DFT results

At the r2SCAN+rVV10 level, SnZnO (space group P3m1) shows an average volume per atom of 17 A^3/atom.
At the DFT (r2SCAN) level, Cu3TeS (space group Im-3) shows an average volume per atom of 18 A^3/atom.
At the DFT (r2SCAN) level, LaGeO6P (space group P2_1/c) shows an average volume per atom of 12 A^3/atom.
At the DFT (r2SCAN) level, Pt2Ni3O7 (space group P-1) shows an average volume per atom of 11 A^3/atom.